Calculated properties

Within r2SCAN+rVV10, Al(100) slab, initially bare, with S surface coverage of 9.4 atoms per square nanometre (1.27 nm² slab cell) (remark: a rebuilt layer, which a real surface needn't reach) is found to have a mean Bader charge on the unmodified surface, lifted Al bonded to 4 added S of 0.00 e, a mean Bader charge of lifted surface Al bonded to 4 S from the added atoms, after modification of 2.33 e, an average length of the intact Al–Al back bonds before surface modification, for a lifted surface Al that binds 4 added S of 2.820 angstrom and a mean Al–Al back-bond length after modification (intact bonds, lifted surface Al bound to 4 added S) of 3.125 angstrom.
germanium (111), monolayer hydrogen-terminated (one H per top Ge atom), after 2.4 H per nm² are replaced by bromine (1.25 nm² slab cell) was studied in r2SCAN+rVV10, where its pre-modification mean Bader charge of surface Ge that becomes bonded to 1 added Br equals 0.31 e, its mean Bader charge of surface Ge bonded to 1 added Br, after modification equals 0.37 e, its mean d(Ge–Ge) of intact back bonds, pre-modification, surface Ge receiving 1 added Br equals 2.438 angstrom and its mean d(Ge–Ge) of intact back bonds, post-modification, surface Ge with 1 added Br equals 2.441 angstrom.
TiO$_2$-terminated tetragonal SrTiO$_3$(001), initially clean, with 5.0 HF nm⁻² adsorbed (1.21 nm² slab cell) was studied in r2SCAN+rVV10 (remark: a rebuilt layer, which a real surface needn't reach), where its pre-modification mean Bader charge of surface Sr that becomes bonded to 1 added F equals 1.62 e, its mean Bader charge of surface Sr bonded to 1 added F, after modification equals 1.63 e, its mean Sr–O back-bond length before modification, for back bonds that stay intact, surface Sr bonded to 1 of the added F equals 2.691 angstrom and its mean d(Sr–O) of intact back bonds, post-modification, surface Sr with 1 added F equals 2.708 angstrom.
HCl-adsorbed a-Al$_2$O$_3$ (14.4 HCl/nm², initially bare surface) (1.11 nm² slab cell) was studied in r2SCAN+rVV10 (remark: a rebuilt layer, which a real surface needn't reach; one patch of a glass that a learned potential made), where its pre-modification mean Bader charge of surface O that becomes bonded to 1 added H equals -1.71 e, its mean Bader charge of surface O bonded to 1 added H, after modification equals -1.52 e, its mean O–Al back-bond length before modification, for back bonds that stay intact, surface O bonded to 1 of the added H equals 1.773 angstrom and its mean d(O–Al) of intact back bonds, post-modification, surface O with 1 added H equals 1.830 angstrom.
reconstructed F/NH-containing amorphous Si$_3$N$_4$ with 5.2 nm⁻² of adsorbed HF (1.16 nm² slab cell) was studied in r2SCAN+rVV10 (remark: a rebuilt layer, which a real surface needn't reach; one patch of a glass that a learned potential made), where its mean Bader charge on the unmodified surface, lifted Si bonded to 2 added F equals 3.24 e, its mean Bader charge of lifted surface Si bonded to 2 F from the added atoms, after modification equals 3.35 e, its average pre-modification Si–N bond distance over the unbroken backbonds of lifted surface Si coordinated to 2 added F equals 1.744 angstrom and its mean d(Si–N) of intact back bonds after modification (lifted surface Si bearing 2 added F) equals 1.674 angstrom.
Nb(110) slab, initially bare, with Br surface coverage of 13.0 atoms per square nanometre (0.92 nm² slab cell) was studied in r2SCAN+rVV10 (remark: a rebuilt layer, which a real surface needn't reach), where its pre-modification mean Bader charge of surface Nb that becomes bonded to 2 added Br equals -0.10 e, its mean Bader charge of surface Nb bonded to 2 added Br, after modification equals 0.39 e, its mean d(Nb–Nb) of intact back bonds, pre-modification, surface Nb receiving 2 added Br equals 2.825 angstrom and its mean d(Nb–Nb) of intact back bonds, post-modification, surface Nb with 2 added Br equals 2.849 angstrom.
13.1 H atoms nm⁻² on initially bare Si$_{0.5}$Ge$_{0.5}$(100) with p(2×2) buckled dimers (1.23 nm² slab cell) was studied in r2SCAN+rVV10 (remark: a rebuilt layer, which a real surface needn't reach; one random arrangement of the alloy), where its mean Bader charge on the unmodified surface, lifted Si bonded to 3 added H equals -0.15 e, its mean Bader charge of lifted surface Si bonded to 3 H from the added atoms, after modification equals 2.22 e, its average pre-modification Si–Ge bond distance over the unbroken backbonds of lifted surface Si coordinated to 3 added H equals 2.455 angstrom and its mean d(Si–Ge) of intact back bonds after modification (lifted surface Si bearing 3 added H) equals 2.384 angstrom.